We ran DFT-PBEsol on a neutral Ti vacancy in TiNbCo4 (F-43m) (24-atom cell, from the pure elements) and found that its formation energy is 2.97 eV. We ran MACE-MPA-0 (machine-learned potential) on a GaInSc$_4$(11$\bar{2}$0) slab (P$\bar{6}$m2, No. 187) (7.4 Å film) and found that its surface energy is 1.11 J/m2. When Cr$_3$Se$_4$ (C2/m, No. 12) is calculated with DFT-PBEsol, the net magnetic moment is 1.36 μB/atom. When Al$_4$Ga$_2$SbPAs$_4$ (C222, No. 21) is calculated with DFT-PBE, the mean distance from Sb to its 4 nearest neighbours is 2.636 Å. When a SnZnPAs(010) slab (Cc, No. 9) (4.1 Å film) is calculated with HSE03, the ionization energy is 5.55 eV. We ran DFT-PBE on NbTiO$_4$ (Cmmm, No. 65) and found that its volume is 11.3 Å³/atom. We ran DFT-PBEsol on a Cd(111) slab (Fm$\bar{3}$m, No. 225) (17.7 Å film) and found that its density of states within about 0.2 eV of the Fermi level is 0.330 states/eV per atom. We ran DFT-r2SCAN on P substituting for O (site 1 of 4) in Sn3GeO8 (Pmmm) (1 in 16) and found that its net spin moment of the cell is 1 μB and its largest spin moment on one atom is 0.361 μB. When a Cu$_2$Co(001) slab (I4/mmm, No. 139) (16.9 Å film) is calculated with RPBE (remark: doubtful: it includes the strain energy of another functional's geometry), the surface energy is 1.26 J/m2. We ran DFT-PBE on a MoWTa(010) slab (Fmm2, No. 42) (9.2 Å film) and found that its density of states within about 0.2 eV of the Fermi level is 0.823 states/eV per atom. We ran DFT-PBE on Sc9Al2InN12 (C2/m) (remark: doubtful: it includes the strain energy of another functional's geometry) and found that its formation energy is -1.78 eV/atom. When a PtNa$_2$H$_6$(110) slab (Fm$\bar{3}$m, No. 225) (10.2 Å film) is calculated with TPSS, the ionization energy is 6.42 eV.